First-principles data

r²SCAN+rVV10 gives SnSi5 in P21/m an average electron effective mass of 0.26 mₑ. LAK gives Y₃Sc₂AlN₆ in P2/m (remark: doubtful: it includes the strain energy of another functional's geometry) an E_f of -1.64 eV/atom. PET-OMat-S (machine-learned potential) gives Li₂GaVO₄ in C2/m (remark: without LO-TO splitting) a top zone-centre optical mode of 575 cm-1. PBEsol predicts that AgCrTe₂ in P3̄m1 has a density ρ of 7.527 g/cm^3, a ⟨d_NN⟩ of 2.807 Å, a lattice parameter along the a axis of 4.168 Å, a cell parameter along the c axis of 6.086 Å and a mean Ag-site bond distance (CN = 8) of 2.963 Å.